gas-phase ligand exchange between NbI$_{5}$ and AlH(CH$_{3}$)$_{2}$ to form NbHI$_{4}$ and Al(CH$_{3}$)$_{2}$I | ωB97X-D3(BJ) | reaction entropy at 298 K and 1 bar: 10.3 J/(mol K) | zero-point contribution to the reaction enthalpy: 5.8 kJ/mol
amorphous InGaZnO$_{4}$, O atom (bonded to 2 In and 1 Ga at 1.85 to 2.17 Å), quenched sample no. 5, free of defects | HSE06 on r2SCAN geometries (remark: such values missed their lab check; a learned potential made the glass) | quadrupole coupling C_Q of ¹⁷O: 5.26 MHz
amorphous mixed oxide of indium, gallium and zinc in the atomic proportions 4:1:1, O atom (bonded to 3 In and 1 Ga; 2.64 Å from the defect) at interstitial H (charge -1; as a hydroxyl; nearest metals Zn at 2.3 Å, Ga at 2.5 Å, In at 2.5 Å, Zn at 2.7 Å and Ga at 2.8 Å) | DFT (r2SCAN) (remark: not checked against measurements; a learned potential made the glass; it may ionize in a larger cell; metals trap two of the electrons, and in HSE06 such forms are almost never as stable as charge +1; without the cell's charged background, about 0.2 eV higher per unit of positive charge; with the core hole its sign may differ) | initial-state O 1s binding-energy shift (relative to its element's mean in the defect-free film): -0.03 eV | initial-state O 1s binding-energy shift (relative to the same atom without the defect): -0.09 eV
a free-standing (-111) film of 5 cation layers cut from monoclinic (P21/c) Hf0.5Zr0.5O2, Hf and Zr in alternate planes, with 6 H2O taken up on each face per 44 Å² cell | r2SCAN+rVV10 (remark: not checked against measurements; some molecules are loosely bound and turn easily; sensitive to the arrangement of H) | mean bond length of OH bound to 2 cations (at the face with the higher vacuum level): 2.21 Å | mean Bader charge of OH bound to 2 cations (at the face with the higher vacuum level): -0.70 e | mean Bader charge of H2O bound to no cations (at the face with the higher vacuum level): -0.01 e | mean bond length of H2O bound to 1 cation (at the face with the higher vacuum level): 2.30 Å | mean Bader charge of H2O bound to 1 cation (at the face with the higher vacuum level): 0.00 e
amorphous In-Ga-Zn oxide (In:Ga:Zn = 2:1:1), 18 Ga atoms, defect-free, quenched sample 4 | DFT (r2SCAN) (remark: such values missed their lab check; a learned potential made the glass) | mean size of the quadrupole coupling C_Q of ⁷¹Ga (over all): 13.9 MHz | mean size of the quadrupole coupling C_Q of ⁷¹Ga (over the 11 bonded to 4 O): 14.5 MHz | mean size of the quadrupole coupling C_Q of ⁷¹Ga (over the 6 bonded to 5 O): 12.6 MHz
gas-phase electron-impact dissociative ionization GaH(NH$_{2}$) + e⁻ → NH$_{2}$⁺ + GaH + 2e⁻ | PBE0-D3(BJ)//ωB97X-D3(BJ) (remark: not checked against measurements) | thermochemical threshold energy at 0 K: 13.29 eV
gas-phase reaction NHF2 → NF2 + H | PBE0-D3(BJ) | N-H distance to the leaving ligand in the reactant: 1.026 Å | total Wiberg-Mayer bond order to the leaving ligand: 0.85 | relaxed force constant of the bond that breaks: 638 N/m | Bader charge on the leaving ligand in the reactant: 0.40 e | electronic dissociation energy to unrelaxed fragments: 327 kJ/mol
RhAl (space group Pm-3m), interstitial Rh, Rh-Rh dumbbell on Rh's site, oriented about ⟨101⟩ | RPBE + dilute-defect thermodynamics (remark: not checked against measurements) | effective (Arrhenius) formation energy at 300 °C (stoichiometric crystal): 6.63 eV | effective (Arrhenius) formation energy at 300 °C (0.2 at.% excess Al): 7.39 eV | effective (Arrhenius) formation energy at 300 °C (0.2 at.% excess Rh): 5.87 eV
an isolated pair of neutral Ar and Ge atoms, lowest electronic state found, head-on collision, by centre-of-mass energy | scalar-relativistic MP2 (remark: not checked against measurements) | distance of closest approach (at 1000 eV): 0.519 Å
gas-phase dissociation MoO2Cl(OEt) → MoO2Cl + OEt | ωB97M-V//ωB97X-D3(BJ) (remark: not checked against measurements; a structure keeps a stray imaginary mode) | bond dissociation energy at 0 K: 4.06 eV
a free-standing (100) film of 6 cation layers cut from brookite (Pbca) TiO2, indexed on a 9.2 × 5.4 × 5.1 Å cell, with 1 NH3 taken up on each face per 28 Å² cell | PBEsol on r2SCAN+rVV10 geometries (remark: not checked against measurements) | surface energy (mean of both faces, relative to the crystal and free NH3 at 0 K): 0.23 J/m² | energy change from the bare film (per NH3 taken up, negative if favorable): -1.352 eV
low-cristobalite SiO$_{2}$ (101) facet terminated by single silanols at 4.9/nm², Cl atom (in ClF2; bonded to 2 F, and to O of the surface) of reacted ClF3 (split into ClF2HO (with OH from the slab, with no bond to the surface) and F (on Si)), coverage = 0.61/nm2 | r2SCAN ΔSCF on r2SCAN+rVV10 geometries (remark: its lab check passed, but had no case like this; other products may be lower; less sure, as electrons probably drifted into a level that the hole pulls down) | core-level Cl 2p3/2 binding energy (from the vacuum level of the adsorbate-free surface, calibrated to one measured line): 210.47 eV
beta-Si$_{3}$N$_{4}$, point defect Ge$_{\mathrm{Si}}$, charge -1, spin 1/2, about Cs symmetry, nucleus: N with 2 Si at 1.65 to 1.69 Å and 1 Ge at 1.92 Å, 1.92 Å from the atom with the most spin, mean of 2 alike | r2SCAN on HSE06 geometries (remark: this charge is never the stable one) | quadrupole coupling eQVzz/h of ¹⁴N: -1.81 MHz | net spin on the atom (in its Voronoi cell): 0.168 electrons
first transition state in the aqueous cleavage of the Si-H bond of Si(OSiH3)3-H (a cluster model of silicon's native oxide) by acid hydrolysis with H3O⁺, 3 further explicit waters, etchant at 1 mol/L, associative path; at this point: Si-O forms | ωB97M-V/SMD//B3LYP-D4 | Si-H Wiberg bond order (bond to the leaving group): 0.85 | intrinsic atomic orbital charge on the central Si: 1.63 e | intrinsic atomic orbital charge on the leaving H: -0.19 e | Si-O Wiberg bond order (forming bond): 0.22
Li$_{2}$Ca$_{2}$Ta$_{3}$O$_{10}$ (space group I4/mmm), r2SCAN-relaxed structure | LAK + Boltzmann transport with a constant mean free path (remark: the same calculation in r2SCAN missed its lab check; so anisotropic that a polycrystal's value can lie far from the mean; numerically unsure, as it hardly conducts in one direction) | apparent carrier density from the size of the mean Hall coefficient at 295 K: 0.222 ×10²² cm⁻³
polar orthorhombic Hf$_{0.5}$Zr$_{0.5}$O$_{2}$ (space group Pca2_1) with 12.5% of the cations replaced by La and 12.5% by Ta, zero stress, one Hf$_{12}$Zr$_{12}$La$_{4}$Ta$_{4}$O$_{64}$ SQS supercell, coherent switching path through the t-phase | DFT (PBEsol) (remark: the same calculation in r2SCAN+rVV10 missed its lab check; the polar phase is strongly distorted; real films switch at far lower fields) | intrinsic coercive field from the path's steepest slope (forward): 5.9 MV/cm | intrinsic coercive field from the path's steepest slope (backward): 9.0 MV/cm
initially bare Cu(111), then modified (added Br: 6.1 per nm²), recoil ejection of Br from the surface, kick along the outward normal to the Br atom, which has 3 Br-Cu bonds to the surface and is outermost, 0.66 nm² cell at 0 K | r2SCAN molecular dynamics (remark: not checked against measurements) | outward kinetic energy left to the Br once it has escaped (estimated after a recoil of 3.639 eV): 0.19 eV | outward kinetic energy left to the Br once it has escaped (estimated after a recoil of 4.844 eV): 1.42 eV
GaN, As$_{\mathrm{N}}$–F$_{\mathrm{N}}$, charge +2, atom: As with 4 Ga at 2.23 to 2.28 Å, part of the defect | DFT (r2SCAN) | Bader charge of As (ground state): -0.91 e
indium gallium oxide (amorphous, 3 In per 1 Ga), In atom (bonded to 6 O; 3.91 Å from the defect) at interstitial H (charge +1; as a hydroxyl; nearest metals In at 2.7 Å, In at 2.8 Å, In at 2.8 Å, In at 3.0 Å and In at 3.0 Å) | LAK on r2SCAN geometries (remark: such values missed their lab check, which had only other elements; a learned potential made the glass; includes a lasting rearrangement of the glass) | quadrupole coupling C_Q of ¹¹⁵In: -179 MHz
B-Ta2O5 (space group C2/c), interstitial F | DD-RSH-CAM | distance from the F atom to its nearest neighbour, Ta (charge -1): 2.03 Å
HfN (space group Fm-3m), Zn migration by the vacancy mechanism, on N's site, paired with a vacancy of N | PBEsol on r2SCAN geometries (remark: not checked against measurements; activation energies built on it missed their lab check) | migration barrier (in all three dimensions): 3.51 eV | top of the highest hop in which the guest moves (above the lowest guest-vacancy pair): 3.51 eV
Si-site C complexed with H in the vicinity of the interface between SiO$_{2}$ and basal-plane 4H-SiC, at a depth of 0.8 Å in 4H-SiC, measured from interface 1 between its Si face (0001) and SiO$_{2}$ | HISS (remark: one site in one model; includes a wider rearrangement of the stack; its depth differs with its charge; the passivant doesn't stay bonded at the defect; not checked against measurements) | binding energy (positive if bound) relative to a free H atom (charge +1 before and after): 3.85 eV
cyclo[CH(SiI$_{3}$)CHCHCHCH] in the adsorbed state on the silicon-terminated (10-11) facet of the hexagonal polymorph of MoSi$_{2}$ | optB88-vdW//rev-vdW-DF2 (remark: the same calculation in rev-vdW-DF2 missed its lab check) | adsorption energy (negative if bound): -1.70 eV | formation energy (against HI(g), SiH4(g), CH4(g) and H2(g)): 2.01 eV
amorphous mixed oxide of indium, gallium and zinc in the atomic proportions 4:2:3, O atom (bonded to 3 In and 1 Zn at 2.02 to 2.25 Å), quenched sample no. 4, free of defects | DFT (r2SCAN) (remark: such values missed their lab check; a learned potential made the glass) | quadrupole coupling C_Q of ¹⁷O: 1.66 MHz | field-gradient asymmetry η: 0.55
H-terminated Si(100)-(2×1) (one H per dimer atom), band of the antisymmetric C-H stretch of CH3 bonded to N (the lower in wavenumber of 2 such; 5 modes per cell) at the reacting site after the step Si-H* + HfCp(NMe2)3 → Si-Hf(C5H5)(NMe2)2* + HNMe2, cell area 1.2 nm² | DFT (PBEsol) (remark: the product may have lower forms) | harmonic wavenumber (intensity-weighted mean): 2915 cm-1
aqueous cleavage of the Si-O bond of Si(OH)3-OCH3 (a cluster model of deposited SiO2) by acid hydrolysis with H3O⁺, associative attack at 1 molar etchant, with 3 more water molecules included explicitly | DLPNO-CCSD(T)/CBS//B3LYP-D4 plus ωB97M-V/SMD solvation (remark: this method missed its lab check; probably too high, as the hydronium must stay beside the bond) | Gibbs energy of the reactant complex relative to the separated reactants (25 °C): 28.1 kJ/mol | Gibbs energy of the first transition state relative to the separated reactants (Si-O forms and H transfer, 25 °C): 71.4 kJ/mol | Gibbs energy of the intermediate relative to the separated reactants (adduct, 25 °C): 55.6 kJ/mol | Gibbs energy of the second transition state relative to the separated reactants (Si-O breaks and H transfer, 25 °C): 68.9 kJ/mol | Gibbs energy of the product complex relative to the separated reactants (25 °C): 29.5 kJ/mol
indium zinc oxide (amorphous, 1 In per 5 Zn), O atom (bonded to 4 Zn at 1.91 to 2.17 Å), quenched sample no. 2, free of defects | HSE06 on r2SCAN geometries (remark: such values missed their lab check; a learned potential made the glass) | quadrupole coupling C_Q of ¹⁷O: 2.43 MHz
bare Pd(111), C atom (in C2H6N; bonded to 3 H and N; one of 2 alike) of the adsorbed product of the step SiMe3(NMe2) → SiMe3* + NMe2*, coverage 0.95 per nm² | PBEsol ΔSCF on r2SCAN+rVV10 geometries (remark: not checked against measurements; the product may have lower forms) | core-level C 1s binding-energy shift (relative to C bonded to 3 H and N in gaseous SiMe3(NMe2), after adding the adsorbate-free surface's work function): -0.94 eV
the aqueous cleavage of the Si-N bond of Si(NH2)2(OH)-NHSiH3 (a cluster model of silicon nitride) by acetic acid, 3 further explicit waters, etchant at 1 mol/L, associative path | B3LYP-D4/C-PCM (remark: this method missed its lab check; probably overstates the barrier, as another protonated group would leave first; ωB97M-V's Si-N barriers are far below those from measured etch rates) | Gibbs energy rise at 25 °C (between the two points that set ωB97M-V's barrier): 68.3 kJ/mol
AlN in the flat-layer P6_3/mmc-type hexagonal structure (planarity imposed), with Ca on 8.33% and Si on 8.33% of cation sites, stress-free, Al$_{40}$Ca$_{4}$Si$_{4}$N$_{48}$ SQS supercell, one configuration | r2SCAN+rVV10 | mean Bader charge of Al: 2.52 e | mean Bader charge of Ca: 1.38 e | mean Bader charge of Si: 3.14 e | mean Bader charge of N: -2.47 e
Ge, Al$_{\mathrm{Ge}}$–O$_{\mathrm{i}}$, at the measured lattice, charge -1, atom: O with 1 Al at 1.69 Å and 1 Ge at 1.76 Å, part of the defect | r2SCAN ΔSCF (remark: such values missed their lab check; one k-point can split like atoms by about 0.3 eV) | core-level O 1s binding-energy shift (relative to interstitial O at charge 0): -0.60 eV | initial-state part of the O 1s shift (relative to interstitial O at charge 0): -0.84 eV | final-state (screening) part of the O 1s shift (relative to interstitial O at charge 0): 0.24 eV
solid Ba(C12H26O6)(hfac)2 (C12H26O6 has SMILES COCCOCCOCCOCCOCCOC), C2/c phase, molecular solid, 4 formula units in each primitive cell | rev-vdW-DF2 (remark: this method missed its lab check on differences between like compounds; this functional's sublimation energies depend on the pseudopotentials) | static sublimation energy (no vibrations): 160.3 kJ/mol | sublimation enthalpy at 298 K (estimated as the static energy minus 2RT): 155.3 kJ/mol | energy to separate the crystal into unrelaxed molecules: 171.6 kJ/mol | energy change of a free molecule on relaxing from its shape in the crystal: -11.3 kJ/mol